Simulation summary

Formula & Case & Functional & Remark & Result \\
\hline
bare Ir(111) & intact adsorbed W(CO)6, coverage 0.98 per nm² & r2SCAN on r2SCAN+rVV10 geometries & at best metastable, as a reacted form is lower & work function of the adsorbate-covered surface 5.35 eV \\
reaction N2H(g) + e⁻ → N⁺(g) + NH⁻(g) + e⁻ & parent molecule: diazenyl radical & r2SCAN-D4//ωB97X-D3(BJ) & not checked against measurements; the neutral has a lower form & thermochemical reaction threshold ΔE(0 K) 20.40 eV \\
Cu2O(100) with a bridging OH density of 5.6 nm⁻², as a model of the native oxide on Cu & reaction O-[C6H11]* + Hf(NMe2)4 → O-Hf(NMe2)3* + [C6H11]NMe2 (Hf(NMe2)4 = tetrakis(dimethylamido)hafnium) at a full inhibitor layer of 3-hexyne (bound by hexyne + H* → C6H11*; 2.8 per nm²), less one molecule per cell,, lateral cell area: 1.43 nm² & rev-vdW-DF2//r2SCAN+rVV10 & not checked against measurements; other bonds change too; the separated products may be too high & ΔE_rxn (separated reactants → separated products) 0.69 eV \\
two-atom system of uncharged Ca and Rb in free space & lowest state found, E(AB) − E(A) − E(B) & scalar-relativistic ωB97M-V & not checked against measurements & energy relative to the separated atoms at R = 2 Å 6.384 eV; energy relative to the separated atoms at R = 2.2 Å 3.966 eV; energy relative to the separated atoms at R = 2.4 Å 2.674 eV; energy relative to the separated atoms at R = 2.6 Å 1.927 eV; energy relative to the separated atoms at R = 2.8 Å 1.443 eV; energy relative to the separated atoms at R = 3 Å 0.956 eV \\